DFT results

Task: estimate the PET-MAD, on structures that it relaxed and DFT didn't result for MgZn$_{4}$O$_{5}$(11$\bar{2}$0) surface (#156) (remark: on (11−20), with the saddle 0.70 eV below the gas).
Answer: dissociative adsorption barrier of gas-phase NH$_{3}$ (MLIP, on MLIP-relaxed structures) 0.00 eV

Task: estimate the PET-MAD, on structures that it relaxed and DFT didn't result for the (100) surface of Li2MnSnO4 (I-4m2) (remark: on (100), N nearest to Mn, H to Sn).
Answer: dissociative adsorption barrier of gas-phase NH$_{3}$ (MLIP, on MLIP-relaxed structures) 0.82 eV, NH$_{3}$ dissociation barrier from the adsorbed state, with energies and relaxed structures from a machine-learned interatomic potential 2.16 eV and transition-state energy for NH$_{3}$ dissociation (MLIP energies and geometries) 0.82 eV